DFT results

Au4AgPt2Ru (R-3m, no. 166)
functional: r2SCAN
V/N: 16.7 Å³/atom

Au3Ti4 (I4/mmm, no. 139)
functional: GAM
V/N: 17.5 Å³/atom

InCa5 (C2/m, no. 12)
functional: PBEsol
remark: doubtful
DOS near EF (about ±0.2 eV): 0.952 states/eV per atom

GeBi6Te10 (R-3m), -2.4% biaxial strain in the (0001) plane
functional: r²SCAN+D3(BJ)
(0001) out-of-plane strain: 2.544 %

PbAg2CaSSe3 (P1, no. 1), pressurized to 0.5 GPa
functional: PBEsol
DOS near EF (about ±0.2 eV): 0.487 states/eV per atom

C18H12N2O2 (P-1, no. 2)
functional: HISS
electron effective mass: 3.84 m₀

ICl3 (P-1, no. 2), pressurized to 0.5 GPa
functional: r²SCAN+rVV10
theoretical band gap: 1.96 eV

Ti2ZnTe4 (C2/m, no. 12)
functional: vdW-DF-C09
DOS near EF (about ±0.2 eV): 0.796 states/eV per atom

LaP (Pm-3m, no. 221)
functional: PBEsol
enthalpy of formation: -1.24 eV per atom
experiment: LaP (NaCl type, Fm-3m): formation enthalpy = -72.2 kcal/mol

Ti2S3Te (P3m1)
functional: r²SCAN+rVV10
DOS near EF (about ±0.2 eV): 0.327 states/eV per atom

C3H5N9 (P-1, no. 2), under biaxial strain of -2% in the (001) plane
functional: HSE06+D3
distance from nitrogen to the furthest atom in its first coordination sphere: 1.438 Å
(001) out-of-plane strain: 1.980 %

Cu2GeSeS2 (Cc)
functional: PET-OMAD-S (machine-learned potential)
G_VRH: 28.55 GPa
polycrystalline Young's modulus (Hill): 76.12 GPa
polycrystalline Poisson's ratio ν (Hill average): 0.333
longitudinal wave speed cL in a polycrystal: 4.766 km/s
transverse acoustic velocity vT in polycrystalline form: 2.385 km/s
elastic-constant Debye temperature TD: 299.0 K

Pt3Co3MoTi (P-4m2, no. 115)
functional: PBEsol
net magnetic moment μ: 0.35 μB per atom

Zr4HfC4N (I4/mmm, no. 139)
functional: SevenNet-l3i5 (machine-learned potential)
V/N: 12.9 Å³/atom

ordered LiGaSe1.5Te0.5 (C2, no. 5), using the Li2Ga2S3Te cell parameters
functional: HSE06
theoretical minimum direct band gap: 3.137 eV

Ru3V5 (P4/mmm, no. 123), under biaxial strain of +2.25% in the (001) plane
functional: LDA
DOS near EF (about ±0.2 eV): 1.161 states/eV per atom

chalcopyrite MgSiAs2, under biaxial strain of -4.5% in the (100) plane
functional: PBEsol
strong-absorption edge at α = 10 × 10⁴ cm⁻¹: 2.082 eV
optical reflectivity at a wavelength of 589 nm: 39.19 %
n at 589 nm: 4.284
imaginary part of the refractive index at 589 nm: 0.509
n at 193 nm: 1.330
imaginary part of the refractive index at 193 nm: 2.484

MgCl2, 2D sheet
functional: HSE06
remark: without LO-TO splitting
highest-frequency Γ mode without LO–TO splitting: 397 cm⁻¹

C10H10Br6IN2P (C2/m, no. 12), pressurized to 2 GPa
functional: HSE06+D3
theoretical band gap: 1.47 eV

HfSn2H8 (C2/m, no. 12)
functional: rev-vdW-DF2
DOS near EF (about ±0.4 eV): 0.180 states/eV per atom

TaRb3S4 (I-43m, no. 217)
functional: HSE03
theoretical minimum direct band gap: 3.359 eV

Bi4CuPd3Sr2 (P-4m2, no. 115), uniaxially strained by -2.4% along [100], zero transverse strain
functional: TM
DOS near EF (about ±0.2 eV): 0.451 states/eV per atom

BaMg2LaFe (P4/mmm), -1% biaxial strain in the (001) plane
functional: PBEsol
DOS near EF (about ±0.2 eV): 0.917 states/eV per atom
strain energy: 1.172 meV/atom
mean in-plane stress σ∥ (positive = tensile): -0.725 GPa

La2SiO5 (C2/c)
functional: HSE12s
theoretical minimum direct band gap: 5.780 eV
hole effective mass (harmonic mean over directions): 1.909 m₀